Computed values

At the r²SCAN level, Ti4MoN5 (I4/mmm, No. 139) shows an E_form of -1.6 eV per atom.

At the LDA level, SnAu2U (R-3m, No. 166) (remark: doubtful: it includes the strain energy of another functional's geometry) shows an E_form of -0.1 eV per atom.

According to LDA, InBi3S6 (R3m, No. 160) has an E_form of -0.6 eV per atom.

According to r²SCAN, Sc2S (P6_3mc, No. 186) has an E_form of -1.4 eV per atom.

At the r²SCAN level, BiPd3 (I4/mmm, No. 139) shows an E_form of -0.2 eV per atom.

According to AM05, Zr2FeAu (Pmc21) (remark: doubtful: it includes the strain energy of another functional's geometry) has an E_form of -0.3 eV per atom.

According to GGA-PBEsol, TiTaCo4Pt2 (Pmm2) has an E_form of -0.5 eV per atom.

At the HSE06 level, NbTaMn (P3m1, No. 156) (remark: doubtful: it includes the strain energy of another functional's geometry) shows an E_form of 0.7 eV per atom.

According to OFR2, NiCo6Ti5 (Immm, No. 71) (remark: doubtful: it includes the strain energy of another functional's geometry) has an E_form of -0.4 eV per atom.

According to HSE06, PbMgKCs (P2_1/m, No. 11) (remark: doubtful: it includes the strain energy of another functional's geometry) has an E_form of -0.2 eV per atom.

At the r²SCAN level, IrSr2 (Fm-3m, No. 225) shows an E_form of -0.1 eV per atom.

According to r2SCAN+D3(BJ), PtTaS2Se2 (Pm, No. 6) (remark: doubtful: it includes the strain energy of another functional's geometry) has an E_form of -0.7 eV per atom.